DFT results

formula  space group  system  theory  remark  result
molybdenum-doped Ga2O3 in the α (R-3c) phase (Mo on 3.12% of Ga sites, 1.3×10²¹ Mo atoms per cm³)  -  periodically doped with neutral impurities, r2SCAN cell parameters from before doping, excluding SOC  LAK on r²SCAN geometries  not checked against measurements  share of the conduction band edge on Mo 0.5 %; spin splitting of the conduction band edge (minority minus majority) 0.025 eV
a free-standing (101) film of 5 cation layers cut from tetragonal (P42/nmc) Hf0.5Zr0.5O2  -  indexed on a 3.6 × 3.6 × 5.2 Å cell, Hf and Zr in alternate planes, with 2 H2O taken up on each face per 45 Å² cell  PBEsol on r²SCAN+rVV10 geometries  the same calculation in r2SCAN+rVV10 missed its lab check; the bare film is only metastable; it may have no barrier to the lower form; only metastable  energy change from the bare film (per H2O taken up, negative if favorable) -1.322 eV
InAlP2  P-4m2  Ru on Al's site  DFT (r2SCAN)  the spin is unsure  unpaired electrons (charge +1) 0.0; unpaired electrons (charge 0) 1; local moment on the Ru atom (charge 0, in its PAW sphere) 0.52 μB
beta-silicon nitride  -  gold in an interstitial position, q = +1, without phonon-carrier scattering, orientational average  PBEsol (partly with r²SCAN force constants) + T-matrix and Boltzmann transport  the same calculation in r2SCAN missed its lab check on dopants that give free carriers; the defect's scattering is probably a little low; this method makes the pure crystal's conductivity far too high; a defect's relative effect may be much too large  threshold defect concentration (lowering the lattice thermal conductivity at 300 K by 10%) 6.5e+18 cm⁻³; threshold defect concentration (lowering the lattice thermal conductivity at 300 K by 50%) 1.7e+20 cm⁻³
hydroxylated (101) face of α-cristobalite SiO2 with 4.9 OH nm⁻² present as single silanols  -  loss peak (mostly the O-H stretch of weakly hydrogen-bonded OH bonded to Si; the higher in wavenumber of 2 such) in the infrared difference spectrum (after less before, reacting groups only, field normal to the surface, 20 cm-1 line width) of the step O-H* + HfCp2Me2 → O-Hf(C5H5)2Me* + CH4, in-plane cell area of 1.6 nm²  r²SCAN+rVV10  not checked against measurements; the product may have lower forms  infrared intensity lost (per cell, as that of one line of the same height) 8.4 km/mol
(V_N + H) near the interface of polar-oriented Al0.25Ga0.75N with overlying Si3N4  -  1.2 Å into amorphous Si3N4 from interface 1 (metal-polar Al0.25Ga0.75N(0001)/Si3N4)  hybrid DFT (HSE06)  one site in one model  net spin moment (charge state 0) 0.00 μB; length of the H atom's shortest bond, to Si (charge state 0) 1.459 Å; intrinsic atomic orbital (IAO) charge of the H atom (charge state 0) -0.16 e
monoclinic zirconium oxide  -  complex formed by carbon on the oxygen site and calcium on the zirconium site, q = -1, S = 1/2, 3-fold coordinated O site with a mean Zr–O distance of 2.09 Å, approximate C1 symmetry  hybrid DFT (HSE06)  -  net spin on all the C atoms 0.70 electrons; net spin on all the Ca atoms 0.00 electrons; net spin on all the O atoms 0.22 electrons; net spin on all the Zr atoms 0.09 electrons
aluminum nitride  -  complex formed by magnesium on the aluminum site and a vacant aluminum site, charge -1, spin 3/2, about Cs symmetry, nucleus: N with 3 Al at 1.84 Å, 3.23 Å from the atom with the most spin  PBEsol on HSE06 geometries  -  isotropic ¹⁴N hyperfine coupling a 7.53 MHz; axial ¹⁴N hyperfine coupling b (A∥ = a + 2b) 6.17 MHz; quadrupole coupling eQVzz/h of ¹⁴N 2.51 MHz; net spin on the atom (in its Voronoi cell) 0.420 electrons
the gas-phase protolysis TaH2Cp2F + HF → TaHCp2F2 + H2  -  -  ωB97X-D3(BJ)  -  reaction entropy at 298 K and 1 bar -14.8 J/(mol K); zero-point contribution to the reaction enthalpy -10.9 kJ/mol
carbon  Fd-3m, cubic  complex formed by a germanium substitutional and a native carbon interstitial, charge +1, spin 1/2, about C1 symmetry, nucleus: Ge with 4 C at 1.78 to 1.82 Å, part of the defect, 2.38 Å from the atom with the most spin  DD-PBE0 on HSE06 geometries  the isotropic part lacks core polarization  isotropic ⁷³Ge hyperfine coupling a 2.99 MHz; axial ⁷³Ge hyperfine coupling b (A∥ = a + 2b) -0.34 MHz
alpha-aluminium oxide  R-3c, rhombohedral  complex formed by silicon on the aluminum site and a native oxygen interstitial, defect charge -3, C1 point symmetry  DFT (r2SCAN)  may depend on the cell's size and k-points  mean distance from Si to 3 O neighbours (for the defect's Si) 1.758 Å; bond length O-Al (the shortest at the defect) 1.768 Å; net spin moment 0 μB
amorphous Ta2O5 with 4.7 OH per nm²  -  reaction O-Ti(OiPr)3* + H2O → O-Ti(OH)(OiPr)2* + iPrOH (co-reactant's ligand exchange; following O-H* + Ti(OiPr)4 → O-Ti(OiPr)3* + iPrOH; the grafted Ti is bonded to two O and one OH of the surface), 1.27 nm² cell  ωB97M-V//r²SCAN+rVV10  r2SCAN+rVV10 missed its lab check on barriers; one patch of a glass that a learned potential made; the barrier may be largely the molecule's release from another site; the path ends above the lowest product, and the step's own rise may be far lower  overall barrier (largest rise from any state to a later one, desorption included) 1.86 eV
the aqueous cleavage of the Si-H bond of SiH2(GeH3)-H (a cluster model of SiGe) by NH2O⁻  -  3 further explicit waters, etchant at 1 mol/L, associative path  PBE0-D3(BJ)/SMD//B3LYP-D4  this method missed its lab check  Gibbs energy barrier at 25 °C (largest rise from the reactants or any minimum reached first) 69.0 kJ/mol; log10 of the Eyring rate per bond in s⁻¹ (25 °C, 1 mol/L of etchant) 0.7
hafnium mononitride  Fm-3m, cubic  iridium on the nitrogen site, chemical-potential range limited by precipitation of the pure elements or by vacancies forming spontaneously, without other compounds as competing phases  RPBE on r²SCAN geometries  not checked against measurements  solution energy (Hf-rich, Ir from bulk Ir) 3.19 eV; solution energy (N-rich, Ir from bulk Ir) 3.96 eV
the gas-phase dissociative ionization e⁻ + NMe2Pr → nPr + NMe2⁺ (rearranged) + 2 e⁻  -  parent molecule: N,N-dimethylpropylamine  B2GP-PLYP-D3(BJ)//ωB97X-D3(BJ)  this method's mean absolute error is over its lab check's limit  thermochemical threshold energy at 0 K 8.93 eV
Al2O3/GaAs(001) stack (As-terminated substrate)  -  As atom (bonded to 1 As at 2.52 Å and 2 Ga at 2.52 to 2.55 Å; 1.5 Å from the defect's centre; 0.8 Å into the GaAs from the interface) at an As dangling bond (backed by two Ga) with added Cl (charge 0; 0.5 Å into the GaAs from the interface) in a stack  HSE06 ΔSCF  atoms' shifts narrowly missed their lab check; one small model of the interface; the passivant doesn't stay bonded at the defect; the defect has rebonded away from its first site  core-level As 3d binding-energy shift (relative to the same atom without the defect) 0.00 eV